1. Zr$_{5}$Al$_{2}$SiN [#12]: PBEsol electrical resistivity of a square nanowire 8 nm wide at 300 K 126.4 micro-ohm cm
2. Sc$_{6}$RhN$_{4}$ [#139]: PBEsol electrical resistivity of a square nanowire 8 nm wide at 300 K 22.2 micro-ohm cm
3. V$_{4}$NiB$_{4}$ [#12]: PBEsol electrical resistivity of a square nanowire 8 nm wide at 300 K 34.3 micro-ohm cm
4. Mg$_{2}$HfB$_{6}$ [#65]: PBEsol electrical resistivity of a square nanowire 8 nm wide at 300 K 19.0 micro-ohm cm
5. Sc2Mg12N3 [R-3m]: PBEsol electrical resistivity of a square nanowire 8 nm wide at 300 K 14.1 micro-ohm cm
6. Zr$_{3}$BeB$_{5}$ [#189]: PBEsol electrical resistivity of a square nanowire 8 nm wide at 300 K 23.1 micro-ohm cm
7. CsCl-type CaPd: PBEsol electrical resistivity of a square nanowire 8 nm wide at 300 K 18.9 micro-ohm cm
8. VCrAlB$_{2}$ [#63]: PBEsol electrical resistivity of a square nanowire 8 nm wide at 300 K 22.5 micro-ohm cm
9. TiMo$_{2}$C$_{3}$ [#194]: PBEsol electrical resistivity of a square nanowire 8 nm wide at 300 K 42.9 micro-ohm cm
10. Mg$_{2}$TiAlB$_{8}$ [#191]: PBEsol electrical resistivity of a square nanowire 8 nm wide at 300 K 16.6 micro-ohm cm
11. ScCoB$_{4}$ [#55]: PBEsol electrical resistivity of a square nanowire 8 nm wide at 300 K 51.2 micro-ohm cm
12. CaZn$_{2}$Al$_{2}$Ge$_{2}$ [#164]: PBEsol electrical resistivity of a square nanowire 8 nm wide at 300 K 36.3 micro-ohm cm
13. Pd$_{5}$InAs [#123]: PBEsol electrical resistivity of a square nanowire 8 nm wide at 300 K 37.3 micro-ohm cm
14. Sc$_{3}$B$_{3}$N [#164]: PBEsol electrical resistivity of a square nanowire 8 nm wide at 300 K 22.4 micro-ohm cm
15. KHg [#2]: PBEsol electrical resistivity of a square nanowire 8 nm wide at 300 K 65.4 micro-ohm cm
16. Hf$_{3}$RuOs$_{2}$ [#164]: PBEsol electrical resistivity of a square nanowire 8 nm wide at 300 K 30.6 micro-ohm cm
17. TcAl$_{2}$ [#180]: PBEsol electrical resistivity of a square nanowire 8 nm wide at 300 K 53.5 micro-ohm cm
18. CsCl-type ruthenium monosilicide [#221]: PBEsol electrical resistivity of a square nanowire 8 nm wide at 300 K 23.3 micro-ohm cm
19. K$_{2}$Pt$_{2}$Ge [#71]: PBEsol electrical resistivity of a square nanowire 8 nm wide at 300 K 20.0 micro-ohm cm
20. Na$_{2}$TaWO$_{6}$ [#148]: PBEsol electrical resistivity of a square nanowire 8 nm wide at 300 K 36.1 micro-ohm cm
21. CoNi$_{3}$Be$_{5}$ [#107]: PBEsol electrical resistivity of a square nanowire 8 nm wide at 300 K 23.9 micro-ohm cm
22. Zr$_{2}$BeBN [#160]: PBEsol electrical resistivity of a square nanowire 8 nm wide at 300 K 40.2 micro-ohm cm
23. Ni9In7Ga2 [P6/mmm]: PBEsol electrical resistivity of a square nanowire 8 nm wide at 300 K 7.4 micro-ohm cm
24. Ru$_{6}$Ag$_{5}$Zn$_{2}$Al$_{2}$Ge$_{3}$ [#123]: PBEsol electrical resistivity of a square nanowire 8 nm wide at 300 K 20.5 micro-ohm cm